First-principles data

LAK ΔSCF on r²SCAN geometries gives an In atom (with a share of the trapped electrons; neighbours O at 2.11, 2.17, 2.28, 2.40 and 2.44 Å; nearest metal Zn at 2.81 Å; 2.78 Å from the defect) at interstitial H (charge -1; as a hydroxyl; nearest metals Ga at 2.3 Å, Zn at 2.5 Å, In at 2.7 Å, In at 2.8 Å and Zn at 2.8 Å) in amorphous 2:1:1 indium-gallium-zinc oxide (remark: not checked against measurements; a learned potential made the glass; it may ionize in a larger cell; metals trap two of the electrons, and in HSE06 such forms are almost never as stable as charge +1; includes a lasting rearrangement of the glass; without the cell's charged background, about 0.2 eV higher per unit of positive charge) a XPS chemical shift ΔEb of the In 3d level relative to its mean in the defect-free film of -0.07 eV. RPBE//rev-vdW-DF2 gives the decomposition of surface-bound CH3CO to surface-bound CH2CO and hydrogen adatom on Co(0001) an activation energy (Ea) relative to the adsorbed reactant state of 0.87 eV. rev-vdW-DF2 predicts that the reaction Si2H6* → 2 SiH3* on Si-terminated CoSi2(111) precovered with 16.1 Si per nm² (1.12 nm² cell) (remark: not checked against measurements) has a reaction energy with each species adsorbed separately of -1.18 eV. transition-state theory on optB88-vdW//r²SCAN+rVV10 predicts that bis(ethylcyclopentadienyl)ruthenium adsorbed on a full inhibitor layer of ethanethiol (bound by EtSH → C2H5S* + ½ H2; 6.3 per nm²) on clean ruthenium (0001) surface (lateral cell area 1.57 nm², under 10 Pa of gas) (remark: not checked against measurements; with estimated vibrations) has a log₁₀ of the equilibrium fractional surface coverage of the undissociated molecule at 250 °C, reactions excluded of -6.9.